Within r2SCAN meta-GGA, an O atom (bonded to 1 In, 1 Ga and 1 Zn; 3.10 Å from the defect) at an O vacancy (charge 0; the missing O was bonded to 2 Ga and 1 Zn; nearest metals Ga at 1.3 Å, Zn at 1.9 Å, Ga at 2.5 Å, Ga at 3.1 Å and Zn at 3.4 Å) in InGaZnO4 in the amorphous state (remark: not checked against measurements; a learned potential made the glass; with the core hole its sign may differ) is found to have a ΔEB(O 1s, initial state) with respect to the pristine-film O average of -0.27 eV and an O 1s binding energy shift in the initial-state approximation, relative to the same atom without the defect of 0.02 eV.
The reaction [C4H9O3P]H* + MoCl5 → [C4H9O3P]MoCl4* + HCl at a full inhibitor layer of butylphosphonic acid (bound by BuPO3H2 + OH* → PC4H10O3* + H2O; 3.4 per nm²) on amorphous SiO2 with 4.1 OH/nm² (surface cell area 1.45 nm², p = 10 Pa) was studied in transition-state theory on HSE06-D3(BJ)//r2SCAN+rVV10 (remark: not checked against measurements; a chelated product may be lower; an unconfirmed saddle; one patch of a glass that a learned potential made; the slab has a lower form; with estimated vibrations), where its log10 of the net rate per site in s⁻¹ at 250 °C, ignoring competing reactions equals -0.1, its log10 of the net rate per site in s⁻¹ at 400 °C, ignoring competing reactions equals -0.2 and its log10 of the net rate per site in s⁻¹ at 550 °C, ignoring competing reactions equals -0.2.